{"compound": "amorphous InGaZnO4 cooled from the melt at 3 K/ps", "system": "O atom (bonded to 1 In and 3 Zn; 3.36 Å from the defect) at an O vacancy holding two H (charge +2; as one H on metal and a hydroxyl; the missing O was bonded to 3 In and 1 Zn; nearest metals In at 2.1 Å, In at 2.1 Å, In at 2.6 Å, Zn at 2.7 Å and Ga at 3.2 Å)", "method": "HSE06 on r²SCAN geometries", "remark": "such values missed their lab check; a learned potential made the glass", "¹⁷O C_Q [MHz]": -1.82}
{"compound": "the gas-phase reaction CH2CCHC(CH2)OH → CH2CCCCH2 + H2O", "method": "rev-vdW-DF2//PBE0-D3(BJ)", "remark": "the same calculation in ωB97M-V missed its lab check on main-group barriers", "single-step activation enthalpy at 298 K [kJ/mol]": 290.2}
{"compound": "gaseous AlCl(NHtBu)", "system": "name: (tert-butylamido)chloroaluminium", "method": "binary-encounter-Bethe (BEB) theory on Hartree-Fock orbitals with an ωB97M-V threshold", "remark": "not checked against measurements", "σ_max (total electron-impact ionization) [Å²]": 18.6, "energy of the electron-impact ionisation cross-section maximum [eV]": 72}
{"compound": "two-layer H-MoTe2 slab with parallel orientation and AbA-BcB stacking order", "system": "compressive normal stress of 0.5 GPa across the layers, letters run bottom to top, capital letters denote anions", "method": "HSE06 on r²SCAN+rVV10 geometries", "remark": "not checked against measurements", "calculated band gap [eV]": 1.45}
{"compound": "anatase TiO2 with 1 Hf for Ti in 8 formula units", "system": "(101) film at +2% biaxial strain, space group P1, the ideal anatase cell's axes, single domain at 0 K and fixed strain", "method": "LDA", "remark": "the same calculation in r2SCAN+rVV10 missed its lab check; the cell is polar, so this may be a frozen ferroelectric's response", "mean static dielectric constant ε_0": 132, "static dielectric constant ε_s normal to the film plane": 45.0, "static relative permittivity along the a axis": 50.6, "static dielectric constant along b": 316, "static dielectric constant along c": 27.8}
{"compound": "GaN", "space_group": "P6_3mc, hexagonal", "system": "H on N's site at the threading screw (c-type) dislocation, b = [0001], u = [0001], lowest-energy core of those found, linear defect density 1/(10.4 Å)", "method": "HSE06 on r²SCAN geometries", "remark": "the same calculation in r2SCAN missed its lab check in Si", "segregation energy from the bulk (charge state +2) to the dislocation core (charge state +1), Fermi level at mid-gap, sign chosen so that positive means attraction [eV]": 4.34, "binding energy to the dislocation in charge state +2 (positive = attractive) [eV]": 4.32, "binding energy to the dislocation in charge state 0 (positive = attractive) [eV]": 5.66}
{"compound": "gas-phase reaction SbMe2(OEt) → SbMe2 + OEt", "method": "r²SCAN-D4//PBE0-D3(BJ)", "remark": "not checked against measurements", "reaction enthalpy for bond cleavage at 298 K [kJ/mol]": 270.9}
{"compound": "AlClI2(a) → AlClI(a) + I(a) on the Al-terminated (001) face of θ-CuAl2", "method": "r²SCAN+rVV10//rev-vdW-DF2", "remark": "the same calculation in rev-vdW-DF2 missed its lab check", "energy barrier for the surface reaction from the adsorbed initial state [eV]": 0.22, "transition-state energy relative to the gas-phase reactant [eV]": -1.85}
{"compound": "non-crystalline HfO2 with 6.7 surface OH groups per square nanometer", "system": "reaction [C6H6N]* + MoCl5 → Cl* + [C6H6N]MoCl4 at a full inhibitor layer of aniline (bound by aniline + OH* → C6H6N* + H2O; 4.2 per nm²), less one molecule per cell,, supercell area 1.19 nm², p_gas = 10 Pa", "method": "transition-state theory on optB88-vdW//r²SCAN+rVV10", "remark": "not checked against measurements; one patch of a glass that a learned potential made; with estimated vibrations", "log10 k_fwd (k_fwd in s⁻¹, adsorbed reactant) at 400 °C": 7.7}
{"compound": "CoAl", "space_group": "Pm-3m, cubic", "system": "free-standing 0.42 nm thick (100) film, 3-atomic-layer slab with two Al-terminated surfaces", "method": "PBEsol", "relaxed interlayer distance between layers 1 and 2 from the top [Å]": 1.391, "relaxed interlayer distance between layers 2 and 3 from the top [Å]": 1.391}
{"compound": "3C-SiC (F-43m) with Te on 3.12% of the Si sites (1.5×10²¹ cm⁻³)", "system": "periodic array of neutral dopants, at the undoped r2SCAN lattice, site symmetry -43m, no spin-orbit coupling", "method": "r2SCAN", "remark": "not checked against measurements; another form is close in energy, and other methods may prefer it", "free-electron count per dopant": 2}
{"compound": "*SiH3Br → *SiH2Br + *H on Mo5Si3(110) (Si-terminated)", "method": "rev-vdW-DF2", "remark": "not checked against measurements", "surface reaction energy ΔE, each adsorbate in its own cell [eV]": -0.75}
{"compound": "hydrogenated amorphous silicon nitride (SiN:H) with 20% H (modelled as Si44N62H26)", "system": "one Ne atom, at one cell's bottleneck, in a ring of 6 Si and 6 N atoms, centred 1.66 Å from the nearest atom of the undisturbed glass, closest contact Ne to H 1.96 Å, at the transition state", "method": "r²SCAN+rVV10", "remark": "the glass is a bond-switching model", "highest harmonic frequency of the guest (host atoms fixed) [cm⁻¹]": 400, "2nd highest harmonic vibrational wavenumber of the guest in the rigid glass [cm⁻¹]": 280}
{"compound": "silicon (100)-(2×1) with a single hydrogen on each dimer atom", "system": "etch step (*Si)2SiF2 + HF(g) + HF(g) → (*Si)SiF3 + *SiH + HF(g) (HF breaking the Si-Si back bond, with a second HF as the proton's relay; once the site has reacted with 1 HF), A = 1.18 nm² per surface cell", "method": "RPBE//r²SCAN+rVV10", "remark": "not checked against measurements; other bonds change too", "reaction energy from the separated reactants to the separated products [eV]": -0.73, "energy change from the separated reactants to the products as adsorbed, desorption not included [eV]": -0.74, "desorption energy of the volatile product [eV]": 0.00}
{"compound": "an isolated pair of neutral Cr and Zr atoms", "system": "lowest electronic state found, head-on collision, by centre-of-mass energy", "method": "scalar-relativistic r²SCAN", "remark": "not checked against measurements", "minimum internuclear distance at a collision energy of 300 eV [Å]": 0.799, "minimum internuclear distance at a collision energy of 1000 eV [Å]": 0.582, "minimum internuclear distance at a collision energy of 3000 eV [Å]": 0.4016}
{"compound": "amorphous indium gallium zinc oxide with an atomic ratio of In:Ga:Zn = 5:1:3", "system": "In atom (with a share of the trapped electrons; neighbours O at 2.06, 2.13 and 2.20 Å; nearest metal Zn at 2.56 Å; 2.83 Å from the defect) at interstitial H (charge -1; as a hydroxyl; nearest metals Zn at 2.7 Å, In at 2.8 Å, In at 2.8 Å, In at 2.8 Å and Zn at 2.9 Å)", "method": "LAK on r²SCAN geometries", "remark": "such values missed their lab check, which had only other elements; a learned potential made the glass; it may ionize in a larger cell; metals trap two of the electrons, and in HSE06 such forms are almost never as stable as charge +1; includes a lasting rearrangement of the glass", "¹¹⁵In quadrupolar coupling constant C_Q [MHz]": -433, "quadrupole asymmetry parameter η": 0.51}
{"compound": "clean (110)-oriented RuAl surface", "system": "surface Al atom (bonded to 6 Ru and Al, and to 2 F of the adsorbate; 0.2 Å above the adsorbate-free surface's top heavy atom) beside reacted WF6 (split into F4W (on Al and Ru) and 2 × F (on Al and Ru)), θ = 1.00 nm⁻²", "method": "r²SCAN+rVV10", "remark": "other products may be lower", "shortest Al–Ru bond length [Å]": 2.55, "longest Al–Ru bond length [Å]": 2.78, "Al-Al bond distance [Å]": 2.87, "distance from Al to the nearest F atom of the adsorbate [Å]": 1.77, "longest Al–F bond length to the adsorbate [Å]": 2.00}
{"compound": "non-crystalline Al2O3 with 7.2 surface OH groups per square nanometer", "system": "reaction O-H* + Mo(PhEt)2 → O-Mo(PhEt)(PhEt·H)* (Mo(PhEt)2 = bis(ethylbenzene)molybdenum) at a full inhibitor layer of bis(dimethylamino)dimethylsilane (bound by SiMe2(NMe2)2 + H* → SiC4H12N* + C2H7N; 1.8 per nm²), slab cell with a surface area of 1.11 nm²", "method": "HSE06-D3(BJ)//r²SCAN+rVV10", "remark": "not checked against measurements; a spectator ligand has slipped on or left its metal; an unconfirmed saddle; one patch of a glass that a learned potential made; the slab has a lower form", "apparent barrier (transition state vs. separated reactants) [eV]": 2.51, "ΔE_TS = E_TS(with inhibitor) − E_TS(without inhibitor), best site on each surface [eV]": 2.15}
{"compound": "a-SiO2 (1 OH per 6 Si, Si36O75H6 supercell)", "system": "reaction Si-O + HCl → Si-Cl + H-O of one molecule with one Si-O bond, transition structure for scission of a representative 1.59 Å bond in a 172° Si–O–Si bridge, target Si bound to 4 O, departing O to 2 Si", "method": "r²SCAN+rVV10", "remark": "the glass is a bond-switching model; the attacked bond doesn't fully break", "imaginary wavenumber ν̃‡ with the spectator glass atoms fixed [cm⁻¹]": 157, "distance of the departing oxygen atom from the attacked silicon atom [Å]": 1.81, "d(Si–Cl) between the attacked atom and the Cl from the molecule [Å]": 2.47, "distance between the attacking molecule's chlorine and the transferring hydrogen [Å]": 2.30, "distance d(O–H) between the leaving and transferred atoms [Å]": 0.99}
{"compound": "amorphous Si3N4 with 4.3×10¹⁴ cm⁻² NH2 and 4.3×10¹⁴ cm⁻² NH", "system": "(cyclopentadienyl)trimethoxohafnium adsorbed on a full inhibitor layer of acetylacetone (enol) (bound by Hacac + NH2* → C5H7O2* + NH3; 3.4 per nm²), less one molecule per cell,, slab cell with a surface area of 1.16 nm²", "method": "r²SCAN+rVV10", "remark": "not checked against measurements; one patch of a glass that a learned potential made; the slab has a lower form", "non-dissociative adsorption energy (negative if bound) [eV]": -0.87}
{"compound": "the gas-phase oxidative addition Co(CO)2(NO) + HCl → CoHCl(CO)2(NO)", "method": "transition-state theory with Eckart tunneling on ωB97M-V//ωB97X-D3(BJ)", "remark": "this method missed its lab check on rates; spin-contaminated; may be far slower at low pressure", "base-10 logarithm of the limiting high-pressure rate constant k_∞ in cm³ molecule⁻¹ s⁻¹ at 100 °C": -16.5, "base-10 logarithm of the limiting high-pressure rate constant k_∞ in cm³ molecule⁻¹ s⁻¹ at 200 °C": -15.8, "base-10 logarithm of the limiting high-pressure rate constant k_∞ in cm³ molecule⁻¹ s⁻¹ at 300 °C": -15.3, "base-10 logarithm of the limiting high-pressure rate constant k_∞ in cm³ molecule⁻¹ s⁻¹ at 400 °C": -15.0}
{"compound": "interstitial Bi in organosilicate glass (SiCOH) with a CH3/Si ratio of 2/3", "system": "E_F at midgap", "method": "r²SCAN+rVV10 on r²SCAN geometries", "remark": "not checked against measurements; the glass is a bond-switching model", "energetically favored charge state [e]": 0.00}
{"compound": "gas-phase reaction PH2(iBu) → PH2 + iBu", "method": "PBE0-D3(BJ)", "reaction enthalpy for bond cleavage at 298 K [kJ/mol]": 285.3, "reaction entropy change at 298 K, 1 bar [J/(mol K)]": 174}
{"compound": "second intermediate in the aqueous cleavage of the Si-Si bond of SiH(GeH3)2-SiH3 (a cluster model of SiGe) by OH⁻", "system": "3 further explicit waters, etchant at 1 mol/L, associative path; at this point: with the bond broken and a new group on the center", "method": "ωB97M-V/SMD//B3LYP-D4", "IAO-derived charge of the silicon center [e]": 0.73, "IAO partial charge of the leaving silicon atom [e]": -0.23, "Wiberg bond order (WBO) of the new silicon–oxygen bond": 0.75}